According to r2SCAN meta-GGA, Sc4HfZr (space group No. 15) has a per-atom electron population of the occupied Sc(3d) states of 1.8, a band center ε_3d − E_F of occupied Sc states of -0.92 eV, a per-atom electron population of the occupied Hf(5d) states of 3.1, a band center ε_5d − E_F of occupied Hf states of -1.25 eV, a per-atom electron population of the occupied Zr(4d) states of 3.2 and a band center ε_4d − E_F of occupied Zr states of -1.26 eV.